{"formula": "C24H16Mo3N4O9", "sg": "C2", "xc": "r²SCAN+rVV10", "average N Bader charge [e]": -1.35, "average H Bader charge [e]": 0.11, "average Mo Bader charge [e]": 2.74, "average C Bader charge [e]": 0.17, "average O Bader charge [e]": -0.96}
{"formula": "ZrAgZn", "sg": "P63/mmc", "xc": "r2SCAN meta-GGA", "average Zr Bader charge [e]": 1.19, "average Ag Bader charge [e]": -0.89, "average Zn Bader charge [e]": -0.30}
{"formula": "CaMnFeP2", "sg": "I-4m2", "xc": "r2SCAN meta-GGA", "average Ca Bader charge [e]": 1.46, "average Mn Bader charge [e]": 0.73, "average Fe Bader charge [e]": 0.39, "average P Bader charge [e]": -1.29}
{"formula": "ScCo2Sb", "sg": "Fm-3m", "xc": "r2SCAN meta-GGA", "average Sc Bader charge [e]": 1.44, "average Co Bader charge [e]": -0.48, "average Sb Bader charge [e]": -0.49}